DFT results

amorphous Al2O3 with 7.2 OH per nm², carrying the product of Mo(C6H6)2 → Mo(C6H6)* + C6H6, H2 adsorbed, 1.11 nm² cell, gas at 10 Pa | transition-state theory on HSE06-D3(BJ)//r²SCAN+rVV10 (remark: not checked against measurements; one patch of a glass that a learned potential made; the precursor's own reaction is doubtful; the slab has a lower form) | log10(equilibrium coverage) of the molecularly adsorbed species at 250 °C, as a fraction of sites and with reactions neglected: -7.4